1. α-cristobalite SiO2(101) with 4.9 single silanols per nm², reaction O-GeMe3* + H → O-GeMe2* + CH4 (ligand's removal by a hydrogen atom; following O-H* + GeMe4 → O-GeMe3* + CH4; the grafted Ge is bonded to one O of the surface), 1.63 nm² cell: HSE06-D3(BJ)//r2SCAN+rVV10 with a ωB97M-V cluster correction (remark: not checked against measurements) reactant adsorption energy (negative if bound) 0.02 eV, net energy change from isolated reactants to isolated products -1.11 eV, ΔE_rxn from separated reactants to products still adsorbed on the surface -1.29 eV, volatile by-product desorption energy 0.18 eV
2. hydrogen-passivated Si(100)-2×1 surface with one H bonded to each dimer Si atom, reaction Si-H* + AlCl3 → Si-Cl* + AlHCl2 (ligand's swap with surface hydrogen), in-plane supercell area of 1.18 nm²: RPBE//r2SCAN+rVV10 (remark: not checked against measurements) reactant adsorption energy (negative if bound) 0.13 eV, net energy change from isolated reactants to isolated products 0.61 eV, ΔE_rxn from separated reactants to products still adsorbed on the surface 0.76 eV, volatile by-product desorption energy -0.15 eV
3. a-Si3N4 surface model with 4.3 NH2 sites and 4.3 NH sites per nm², etch step (*N)2(*NH)Si(NH2) + H2O(g) → (*N)2(*NH)Si(OH) + NH3(g) (H2O replacing NH2), initial d(Si-N) = 1.71, 1.71, 1.81, 1.85 Å at the reacting Si, 1.71 Å bond broken, cell area 1.16 nm²: r2SCAN+rVV10 (remark: not checked against measurements; one patch of a glass that a learned potential made; one site of one small amorphous model; the surface is metastable, as it has a lower form) reactant adsorption energy (negative if bound) -0.73 eV
4. H-passivated Ge(100)-(2×1), each dimer atom bonded to one H, reaction Ge-H* + AlCl3 → Ge-Cl* + AlHCl2 (ligand's swap with surface hydrogen), A = 1.28 nm² per surface cell: ωB97M-V//r2SCAN+rVV10 (remark: not checked against measurements) adsorption energy before reaction (negative if bound) -0.91 eV, E(separated products) − E(separated reactants) 0.72 eV, reaction energy to the adsorbed product state, referenced to the separated reactants, before desorption -0.43 eV, energy of desorption of the gaseous product 1.15 eV
5. clean (001) surface of silicon with 2×1 periodicity, reaction SiH3Cl(g) → SiH2Cl* + H* (dissociative adsorption) at neighbouring atoms of two dimers in one row (bare Ge and bare Ge), A = 2.36 nm² per surface cell: HSE06-D3(BJ)//r2SCAN+rVV10 (remark: not checked against measurements) adsorption energy before reaction (negative if bound) -0.66 eV
6. uncovered monoclinic HfO2 (001), etch step SF6(g) → 2 F (each on 2 Hf) + SF4 (on 1 O), with the surface's O-Hf formed, and Hf-O parted (SF6 breaking its S-F bond), surface area of 1.06 nm² per cell: RPBE//r2SCAN+rVV10 (remark: not checked against measurements; the surface is metastable, as it has a lower form) adsorption energy before reaction (negative if bound) 0.40 eV, ΔE_rxn (separated reactants → product) -2.21 eV